Formula	System	Method	Remark	Result
reaction Hacac* → acac* + H* on Al/Sc-terminated Al3Sc(111)	Hacac: acetylacetone (enol), acac: acetylacetonate	rev-vdW-DF2	this method missed its lab check	forward barrier E_a,fwd, referenced to the adsorbed reactant 0.43 eV; transition-state energy relative to the gas-phase reactant -1.21 eV
AlBr_ads → Al_ads + Br_ads on the (321) surface of molybdenum	-	optB88-vdW//rev-vdW-DF2	the same calculation in rev-vdW-DF2 missed its lab check	forward barrier E_a,fwd, referenced to the adsorbed reactant 0.06 eV; transition-state energy relative to the gas-phase reactant -3.60 eV
the reaction POF3* → PF2O* + F* on Ir(111)	-	RPBE//rev-vdW-DF2	the reactant is unbound in this method, so this means little	forward barrier E_a,fwd, referenced to the adsorbed reactant 0.39 eV
C2H4* → CH2CH* + H* on Si-terminated TiSi(210) (b < c < a)	-	optB88-vdW//rev-vdW-DF2	the same calculation in rev-vdW-DF2 missed its lab check	forward barrier E_a,fwd, referenced to the adsorbed reactant 0.84 eV; transition-state energy relative to the gas-phase reactant 0.12 eV
SiH3I* dissociation into SiH2I* and H* on the Si-terminated C49-TiSi2(021) surface (a < c < b)	-	rev-vdW-DF2	this method missed its lab check; it probably has a faster way to split; further bonds break past the saddle	forward barrier E_a,fwd, referenced to the adsorbed reactant 0.00 eV; transition-state energy relative to the gas-phase reactant -0.39 eV
Al–Cp bond cleavage in CpAl(CH3CH(CH2)CH3)2* yielding Al(CH3CH(CH2)CH3)2* and surface-bound Cp on the Al/Ir termination of IrAl(110)	-	RPBE//rev-vdW-DF2	-	forward barrier E_a,fwd, referenced to the adsorbed reactant 0.42 eV; transition-state energy relative to the gas-phase reactant -0.34 eV
elementary step SiCl3CH3* + * → SiCl2CH3* + Cl* on Ru(0001)	-	RPBE//rev-vdW-DF2	the reactant is unbound in this method, so this means little	forward barrier E_a,fwd, referenced to the adsorbed reactant 0.56 eV
reaction SiH3SiHSiH3* → SiH3SiH* + SiH3* on Si-terminated PtSi(011) (axes b < a < c)	-	r²SCAN+rVV10//rev-vdW-DF2	the same calculation in rev-vdW-DF2 missed its lab check; an earlier saddle may be higher	forward barrier E_a,fwd, referenced to the adsorbed reactant 0.74 eV
BH3(a) → BH2(a) + H(a) on the Rh(111) surface with a preadsorbed chlorine density of 4.0 atoms/nm²	surface cell area 1.01 nm²	rev-vdW-DF2	this method missed its lab check on clean surfaces' barriers	forward barrier E_a,fwd, referenced to the adsorbed reactant 0.14 eV; reverse barrier referenced to the products adsorbed separately 0.15 eV; transition-state energy relative to that on the clean surface, both referenced to the gas phase 0.34 eV
reaction Si(CH3)(OCH(CH2N(CH3)2)(CH3))* → SiOCH(CH2N(CH3)2)(CH3)* + CH3* on Ni(111)	-	optB88-vdW//rev-vdW-DF2	the same calculation in rev-vdW-DF2 missed its lab check	forward barrier E_a,fwd, referenced to the adsorbed reactant 1.04 eV
elementary step Ta(NH2)F2(ad) → TaF2(ad) + NH2(ad) on ε-TaN(10-11) terminated by N atoms	-	RPBE//rev-vdW-DF2	-	forward barrier E_a,fwd, referenced to the adsorbed reactant 0.55 eV
reaction Si2* → 2 Si* on Si-terminated CoSi2(111)	-	rev-vdW-DF2	this method missed its lab check	forward barrier E_a,fwd, referenced to the adsorbed reactant 0.23 eV
the reaction CH3CH(CH3)OH* → CH3CH(CH3)O* + H* on W(110)	-	optB88-vdW//rev-vdW-DF2	the same calculation in rev-vdW-DF2 missed its lab check	forward barrier E_a,fwd, referenced to the adsorbed reactant 0.33 eV; transition-state energy relative to the gas-phase reactant -0.76 eV
reaction dmap* → CH3N(CH3)CH2C(CH3)O* + H* on Al/Ni-terminated NiAl(110)	dmap: 1-dimethylamino-2-propoxide	rev-vdW-DF2	this method missed its lab check	forward barrier E_a,fwd, referenced to the adsorbed reactant 1.20 eV
the reaction AlH2(dmap)* → AlH2* + dmap* on Cu(111)	dmap: 1-dimethylamino-2-propoxide	r²SCAN+rVV10//rev-vdW-DF2	the same calculation in rev-vdW-DF2 missed its lab check; only an estimate, as no saddle converged; further bonds break past the saddle	forward barrier E_a,fwd, referenced to the adsorbed reactant 2.12 eV; transition-state energy relative to the gas-phase reactant -0.01 eV
the reaction Ru(acac)2* → Ru(CH3C(O)CC(CH3)O)(acac)* + H* on Al-terminated RuAl(100)	acac: acetylacetonate	RPBE//rev-vdW-DF2	the barrier may be too low, as DFT didn't follow the whole path	forward barrier E_a,fwd, referenced to the adsorbed reactant 1.91 eV
the reaction CH2OH* → HCHO* + H* on Si-terminated MnP-type RhSi(011) (axes b < a < c)	-	RPBE//rev-vdW-DF2	-	forward barrier E_a,fwd, referenced to the adsorbed reactant 0.84 eV
dissociation of MoOCl4* into MoOCl3* and Cl* on Si-terminated hexagonal MoSi2(10-11)	-	optB88-vdW//rev-vdW-DF2	the same calculation in rev-vdW-DF2 missed its lab check; it probably has a faster way to split	forward barrier E_a,fwd, referenced to the adsorbed reactant 0.14 eV; transition-state energy relative to the gas-phase reactant -3.12 eV
transfer of one CH3CH(CH3)O group from adsorbed Ti(CH3CH(CH3)O)4 to the Al-terminated Al3Ti(110) surface to leave adsorbed Ti(CH3CH(CH3)O)3	-	RPBE//rev-vdW-DF2	-	forward barrier E_a,fwd, referenced to the adsorbed reactant 0.60 eV; transition-state energy relative to the gas-phase reactant 0.27 eV
the reaction C2H5* → CH3CH* + H* on N/Ti-terminated TiN(100)	-	optB88-vdW//rev-vdW-DF2	the same calculation in rev-vdW-DF2 missed its lab check	forward barrier E_a,fwd, referenced to the adsorbed reactant 1.97 eV
Ni(CO)3_ad → Ni(CO)2_ad + CO_ad on NiSi(010) (Ni/Si-term., b < a < c)	-	r²SCAN+rVV10//rev-vdW-DF2	the same calculation in rev-vdW-DF2 missed its lab check	forward barrier E_a,fwd, referenced to the adsorbed reactant 0.15 eV
the reaction Al(EtCp)(CH3)2* → Al(CH3)2* + (EtCp)* on Al/Co-terminated CoAl(110)	-	optB88-vdW//rev-vdW-DF2	the same calculation in rev-vdW-DF2 missed its lab check; only an estimate, as no saddle converged	forward barrier E_a,fwd, referenced to the adsorbed reactant 0.23 eV; transition-state energy relative to the gas-phase reactant -2.19 eV
reaction Al(iPr-amd)(CH3)2* → Al(CH3)2* + iPr-amd* on Al-terminated θ-CuAl2(001)	iPr-amd: N,N'-diisopropylacetamidinate	rev-vdW-DF2	this method missed its lab check	forward barrier E_a,fwd, referenced to the adsorbed reactant 0.25 eV; transition-state energy relative to the gas-phase reactant -0.74 eV
HN(CH3)2* -> N(CH3)2* + H* on γ-TiAl(110) with Al termination	-	optB88-vdW//rev-vdW-DF2	the same calculation in rev-vdW-DF2 missed its lab check	forward barrier E_a,fwd, referenced to the adsorbed reactant 1.08 eV; transition-state energy relative to the gas-phase reactant -0.11 eV
Al(N(CH3)2)F* → Al(N(CH3)2)* + F* on Al-terminated Al3Ta(110)	-	RPBE//rev-vdW-DF2	-	forward barrier E_a,fwd, referenced to the adsorbed reactant 0.89 eV
SiCl3(ads) → SiCl2(ads) + Cl(ads) on Ni-terminated δ-Ni2Si(100) (axes b < a < c)	-	optB88-vdW//rev-vdW-DF2	the same calculation in rev-vdW-DF2 missed its lab check	forward barrier E_a,fwd, referenced to the adsorbed reactant 0.37 eV